DFT results

| Crystal | Symmetry | System | Functional | Result |
|---|---|---|---|---|
| Si2GeN4 | P21/m | (010) surface, 7.4 Å film | DFT (LDA) | calculated min. direct gap 1.006 eV |
| Sn2GeSi | R3m | - | DFT-PBEsol | mean atomic volume 27.8 Å^3/atom |
| BGaAlP$_{3}$ | #44 | - | DFT-PBEsol | calculated min. direct gap 0.686 eV |
| rutile-type MgH$_{2}$ | - | (100)-oriented surface, thickness t = 11.2 Å | DFT-PBEsol | slab thickness between the outermost nuclei 10.95 Å; minimum interatomic distance 1.883 Å |